Simulation summary

r²SCAN+rVV10 run on U2N2Te [I4/mmm] finished: heat of formation = -1.68 eV/atom
r²SCAN+rVV10 run on PbTaSe2 [P-6m2] finished: heat of formation = -0.77 eV/atom
r2SCAN run on CaTh6Pt3 [P6_3mc], no spin finished: heat of formation = -0.72 eV/atom
r2SCAN run on orthorhombic La2CoO4 [Cmce] finished: heat of formation = -2.94 eV/atom
r²SCAN+rVV10 run on VReO6 [R3] finished: heat of formation = -2.01 eV/atom
r2SCAN run on Cs2Mn3S4 [Ibam] finished: heat of formation = -1.33 eV/atom
r2SCAN run on Cs2Be2(SO4)3 [P1] finished: heat of formation = -1.98 eV/atom
HSEsol run on Rb2PdI2Br4 [I4/mmm] finished: heat of formation = -1.01 eV/atom